Calculated properties

DFT-LDA predicts that a vanadium-on-Ti substitution in Zr<sub>3</sub>Ti<sub>3</sub>NiSb<sub>2</sub> in P31m (substitution level 1/9) (remark: doubtful: it includes the strain energy of another functional's geometry) has a substitutional energy of 0.7 eV.
PBEsol+DMFT gives the neutral point defect V<sub>Bi</sub> (site 1 of 2) in CaBi<sub>2</sub>RuO<sub>6</sub> in R3 (30-atom simulation cell) a largest long-lived d-shell local moment in the paramagnetic state of 2.401 μB and a max. d-shell μ<sub>inst</sub> of 2.703 μB.
DFT-LDA predicts that Ag<sub>4</sub>InSnSb<sub>2</sub> in Pmm2 has a computed band gap of 0.0 eV.
WC predicts that a (010) film of TiNi5 (about 10 Å thick, with Pd for the outermost Ni) has a mean density of states in a window of roughly ±0.2 eV centred on E<sub>F</sub> of 0.784 states/eV per atom.